non-crystalline In–Ga–Zn oxide with [In]:[Ga]:[Zn] = 3:2:1, In atom (bonded to 5 O at 2.00 to 2.24 Å), melt-quench model no. 6, without defects by r2SCAN (remark: such values missed their lab check, which had only other elements; a learned potential made the glass) -> ¹¹⁵In NMR quadrupolar coupling parameter C_Q -348 MHz, quadrupolar asymmetry 0.52
hydroxylated α-Al2O3(0001), with 15.3 bridging OH per nm², surface O atom (bonded to H and 2 Al, and to Al of the adsorbate; donating 2 H bonds to O; level with the adsorbate-free surface's top heavy atom; one of 2 alike) beside the adsorbed product of the step O-AlMeCl* + O3 → O-AlCl(OOOMe)* (earlier: AlMe2Cl monomer binds at O-H and loses Me as CH4), coverage 0.73 per nm² by HSE06 ΔSCF on r2SCAN+rVV10 geometries (remark: its lab check passed, but had no case like this; the product may have lower forms) -> O 1s binding energy (referenced to the vacuum level of the adsorbate-free surface, calibrated to one measured line) 536.44 eV, E_B(O 1s) − E_B(substrate O 1s) 2.29 eV
Ge dangling-bond centre with two Ge and one Si neighbours near the interface of SiO2 and relaxed Si0.25Ge0.75(001), 0.5 Å into the Si0.25Ge0.75 from interface 2, total charge 0, reaction: Ge• + H2O → Ge-OH + H by RPBE + transition-state theory with a kT/h prefactor (remark: one path at one site in one model; the released atom ends up bonded, not free; an end point may not be fully relaxed; more than one step, with one saddle converged; not checked against measurements) -> decadic logarithm of the forward rate constant in 1/s, corrected for zero-point energy, at 125 °C -9.3, decadic logarithm of the forward rate constant in 1/s, corrected for zero-point energy, at 400 °C 0.0
MoS2, recoiling S atom, 2H polytype, bonded to 3 Mo, 150-atom cell at 0 K, at r2SCAN+rVV10's lattice, kicked about 3° off [0001], 47° from pointing at a bonded neighbour, on a line that passes 0.2 Å from the S atom 3.1 Å ahead, one trajectory after a recoil of 32.6 eV by r2SCAN (remark: not checked against measurements) -> stored defect energy after relaxation 6.79 eV
bilayer of BiTeBr (Te-Bi-Br from the bottom) in AbC BaC stacking, stacking listed bottom to top, anions in uppercase by optB86b-vdW (remark: not checked against measurements) -> valence band edge referenced to the upper vacuum level -6.627 eV, CBM vs. vacuum (top surface) -5.614 eV
amorphous Ga2O3, O atom (bonded to 3 Ga; 2.86 Å from the defect) at an O vacancy with one H 3.0 Å away (charge -1; as H on metal; the missing O was bonded to 3 Ga; the metals nearest to the vacant site are Ga at 1.5 Å, Ga at 1.8 Å, Ga at 2.3 Å, Ga at 3.2 Å and Ga at 3.5 Å) by r2SCAN (remark: not checked against measurements; a learned potential made the glass; metals trap two of the electrons; without the cell's charged background, about 0.2 eV higher per unit of positive charge; with the core hole its sign may differ) -> O 1s XPS binding energy shift (initial-state approximation) referenced to the mean of all O sites in the defect-free film -0.76 eV, ΔE_B(O 1s, initial state) with respect to the same site in the defect-free cell -0.36 eV
INT2 for Hf–O cleavage by HF in the HfO2 cluster model Hf(OH)3-OHf(OH)3 in aqueous solution, 1 further explicit water, etchant at 1 mol/L, a path on which the metal first binds the new group; at this point: with the bond whole and a new group other than water on the metal by B3LYP-D4/C-PCM -> distance between the central Hf and the leaving O 2.185 angstrom, hafnium–fluorine distance in the new bond 2.002 angstrom, angle of the new bond relative to the bond to the leaving group 176 °
reaction Ru(dmpd)2* → Ru(CH3C(CH)CHC(CH2)CH3)(dmpd)* + H* on Ru(0001), dmpd: 2,4-dimethylpentadienyl by rev-vdW-DF2 (remark: this method puts whole depositions too far uphill) -> reaction energy with each species adsorbed separately -3.03 eV
the aqueous cleavage of the Si-N bond of SiF3-N(SiH3)2 (a cluster model of silicon nitride) by water (helped by F⁻), 3 further explicit waters, etchant at 1 mol/L, an alternative to the lowest path found, associative path by ωB97M-V/C-PCM//B3LYP-D4 (remark: this method missed its lab check; ωB97M-V's Si-N barriers are far below those from measured etch rates) -> overall free-energy barrier ΔG‡ (25 °C, largest climb from the reactants or any earlier minimum) 40.4 kJ/mol
the gas-phase reaction Ru(C2H5)Cp(CO)2 + Si(NH2)(OSiH3)3 → Ru(NH2)Cp(CO)2 + Si(OSiH3)3(CH2CH3), second reactant: a molecular model of an amino group on oxide; surface modeled: silicon oxynitride by PBE0-D3(BJ)//ωB97X-D3(BJ) (remark: not checked against measurements) -> enthalpy of reaction at 298 K 88.8 kJ/mol
diamond-cubic Ge (space group Fd-3m), substitutional Co impurity, at the measured lattice, charge -1, spin 1, about C3v symmetry, nucleus: Ge with 4 Ge at 2.44 to 2.46 Å, 3.99 Å from the atom with the most spin, mean of 3 alike by PBEsol on HSE06 geometries (remark: a mean over unlike nuclei or directions; sensitive to the k-mesh; the isotropic part lacks core polarization) -> a_iso(⁷³Ge) -0.97 MHz, ⁷³Ge axial hyperfine parameter b (defined by A∥ = a + 2b) 0.09 MHz
wurtzite ZnO (space group P63mc), Ag on Zn's site next to a vacancy of Zn, charge -2, spin 1/2, about Cs symmetry, nucleus: O with 3 Zn at 1.93 to 1.94 Å and 1 Ag at 2.39 Å, 2.39 Å from the atom with the most spin, mean of 2 alike by HSE06 -> isotropic ¹⁷O HFCC -29.2 MHz, electron–nuclear dipolar coupling constant T for ¹⁷O (A∥ = A_iso + 2T) -11.8 MHz, oxygen-17 quadrupole coupling constant (QCC) 1.29 MHz, η_EFG 0.58, net spin within the atom's Voronoi cell 0.067 electrons, net s-electron spin within the atom's projector augmented-wave sphere 0.004 electrons